Calculated properties

reaction Mo((CH3)3CN)2(N(CH3)2)2(g) + CH3CH(CH3)OH(g) → Mo(s) + 2 CH3C(CH3)NH(g) + CH3C(CH3)O(g) + 2 CH3NCH2(g) + 2 CH4(g)
functional: rev-vdW-DF2
remark: this method missed its lab check, putting depositions too far uphill
reaction energy (electronic): 2.68 eV
Gibbs free energy change at 200 °C for gaseous reactants and products each at 1 bar: -1.61 eV
Gibbs free energy change at 300 °C for gaseous reactants and products each at 1 bar: -2.41 eV
Gibbs free energy change at 400 °C for gaseous reactants and products each at 1 bar: -3.20 eV

adsorbate-free cubic-phase TaN(100) with structural distortion, W atom (bonded to 5 Cl, and to N and 2 Ta of the surface) of intact adsorbed WCl5, adsorbed at an areal density of 0.65/nm²
functional: RPBE ΔSCF on r2SCAN+rVV10 geometries
remark: not checked against measurements; the thin slab distorts; the surface is metastable, as it has a lower form; the slab is probably too thin, so it may be 0.4 eV off; less sure for a transition metal in a compound
shift in W 4f7/2 core ionisation energy (binding energy plus adsorbate-free surface work function) relative to tungsten attached to 6 F in WF6 gas: -10.02 eV

cubic germanium in Fd-3m, interstitial Ni at the 90° Shockley partial, Burgers vector 1/6⟨112⟩, line along ⟨110⟩, glide plane (111), core structure: glide set, with the double-period reconstruction, one defect per 16.1 Å of line
functional: DFT-r2SCAN
remark: this method missed its lab check in Si
defect–dislocation interaction energy, attraction counted as positive, Fermi energy 0.02 eV above the valence band edge: 0.67 eV
defect–dislocation interaction energy, attraction counted as positive, Fermi energy 0.24 eV above the valence band edge: 0.67 eV

fluorinated (-111) face of monoclinic-phase HfO2 carrying 18.3 fluorine atoms per square nanometer, surface Hf atom (bonded to 4 F and 4 O; 2.2 Å below the adsorbate-free surface's top heavy atom) beside intact adsorbed SiHMe3, adsorbed at an areal density of 0.76/nm²
functional: r2SCAN+rVV10
remark: the surface is metastable, as it has a lower form; a bond of the surface opens
smallest bond length d(Hf–F): 1.90 angstrom
Hf-F bond length (max): 2.22 angstrom
smallest bond length d(Hf–O): 2.10 angstrom
Hf-O bond length (max): 2.42 angstrom

diamond (carbon), substitutional I dopant (IC), at the chemical-potential limit giving the lowest formation energy, Δμ(I) = -1.06 eV, Δμ(C) = 0.12 eV (elemental references)
functional: r2SCAN with HSE06 band edges
remark: an unsure finite-size correction; not checked against measurements
formation energy at the VBM for charge state +3: 19.15 eV
formation energy at the VBM for charge state +2: 19.93 eV

amorphous In-Ga-Zn oxide (In:Ga:Zn = 2:3:1), O atom (bonded to 2 Ga and 1 Zn at 1.83 to 1.93 Å), defect-free, quenched sample 7
functional: DFT-r2SCAN
remark: such values missed their lab check; a learned potential made the glass
¹⁷O quadrupolar coupling constant C_Q: 4.85 MHz
asymmetry parameter η of the electric field gradient tensor: 0.35

TiN in Fm-3m, Co on Ti's site at the coherent twin boundary through the cations on (111)
functional: DFT-r2SCAN
magnetic moment of the cobalt atom on the lattice site closest to the fault: 2.15 μB
magnetic moment of the cobalt atom at a site remote from the fault plane: 1.97 μB

wurtzite GaN in P63mc, Ca on Ga's site next to Mg on Ga's site, charge 0, spin 1, about C1 symmetry, nucleus: Ga with 4 N at 1.92 to 1.96 Å, 4.02 Å from the atom with the most spin
functional: DFT-HSE06
e²qQ/h for ⁶⁹Ga: 20.8 MHz
η_Q: 0.35
net unpaired spin inside the atomic Voronoi polyhedron: -0.008 electrons
spin-up minus spin-down s occupation in the atom's PAW sphere: -0.006 electrons
p-orbital spin population in the atom's PAW sphere: -0.011 electrons
d contribution to the site's PAW-sphere spin magnetisation: 0.008 electrons

orthorhombic disilicon dinitride oxide in Cmc21, defect pair of substitutional Al on the Si site and substitutional Al on the Si site (AlSi–AlSi), charge 0, spin 1, about C1 symmetry, nucleus: Al with 1 O at 1.70 Å and 3 N at 1.81 to 1.87 Å, part of the defect, 1.87 Å from the atom with the most spin
functional: DFT-HSE06
²⁷Al quadrupolar coupling constant: 6.54 MHz
η_Q: 0.60
net unpaired spin inside the atomic Voronoi polyhedron: -0.003 electrons
spin-up minus spin-down s occupation in the atom's PAW sphere: -0.003 electrons
p-orbital spin population in the atom's PAW sphere: -0.006 electrons
d contribution to the site's PAW-sphere spin magnetisation: 0.001 electrons

4H-silicon carbide, defect pair of substitutional S on the C site and substitutional Ti on the Si site (SC–TiSi), 4H polytype, charge +1, spin 1/2, on the quasi-cubic site of C and the quasi-cubic site of Si, about Cs symmetry, nucleus: S with 3 Si at 2.17 to 2.19 Å and 1 Ti at 2.39 Å, part of the defect, 2.39 Å from the atom with the most spin
functional: DD-PBE0 on HSE06 geometries
remark: not fully relaxed; the isotropic part lacks core polarization
isotropic ³³S hyperfine constant: -9.62 MHz
b(³³S) [A∥ = a + 2b]: 0.24 MHz

otherwise H-passivated (110) surface of Si, band of the Si-H stretch of SiH bonded to three Si (4 modes per cell) at the reacting site after the step SiCl4(g) → SiCl3* + Cl* (at two bonded surface atoms (bare Si and bare Si)), lateral cell size 1.3 nm²
functional: r2SCAN+rVV10
remark: not checked against measurements; the product may have lower forms
IR intensity per cell from the dynamic dipole normal to the surface: 14 km/mol

the reaction Hf(MeCp)* + H* → Hf* + MeCpH* on Si-terminated HfSi(210) (axes b < c < a), MeCpH: 1-methylcyclopentadiene
functional: rev-vdW-DF2
remark: this method puts whole depositions too far uphill
ΔE_rxn (species adsorbed separately): 2.09 eV

NbAl3 in I4/mmm, P migration by the interstitial mechanism, in the fastest direction, within the (001) plane, under 1 bar of P2, as if the solution stayed dilute and no compound formed
functional: RPBE + harmonic transition-state theory on rescaled r2SCAN geometries and vibrations
remark: not checked against measurements
log10 P (permeability in atoms/m/s, T = 100 °C): -34.2
log10 P (permeability in atoms/m/s, T = 400 °C): -11.1
log10 P (permeability in atoms/m/s, T = 800 °C): -0.3

gaseous AlMe(NMe2)2, name: bis(dimethylamido)(methyl)aluminium
functional: binary-encounter-Bethe (BEB) theory on G0W0 levels//ωB97X-D3(BJ)
remark: not checked against measurements
position of the maximum in the electron ionisation cross-section: 71 eV

perovskite-type BaTiO3 in which neodymium replaces 1 of the barium atoms and aluminum replaces 1 of the titanium atoms in 8 formula units, stress-free R3m structure, one SQS configuration
functional: DFT-PBEsol
remark: not checked against measurements
lowest zone-centre optical mode frequency (40-atom cell, LO–TO splitting neglected): 63 cm^-1
highest Γ-point optical phonon frequency (40-atom cell, without LO-TO splitting): 782 cm^-1

Mo(CO)6 adsorbed on hydroxylated wurtzite ZnO(0001), with 5.6 bridging OH per nm², coverage 0.92 per nm², intact
functional: r2SCAN+rVV10
remark: the slab has an unscreened polarization field; a bond of the surface opens
shortest interfacial O-Zn bond, adsorbate O to substrate Zn: 2.07 angstrom
shortest interfacial C-O bond, adsorbate C to substrate O: 1.28 angstrom
largest Mo-C bond length change, adsorbed minus free molecule: 0.190 angstrom
largest C-O bond length change, adsorbed minus free molecule: 0.158 angstrom